According to r2SCAN+rVV10, MnTiS₄ [P2/m] has a mean Bader basin volume (Mn) of 8.9 Å³, a mean Bader basin volume (Ti) of 8.6 Å³ and a mean Bader basin volume (S) of 24.4 Å³.
According to r²SCAN, CsPaUO₆ [Imma] has a mean Bader basin volume (Cs) of 42.3 Å³, a mean Bader basin volume (Pa) of 15.9 Å³, a mean Bader basin volume (U) of 14.3 Å³ and a mean Bader basin volume (O) of 17.5 Å³.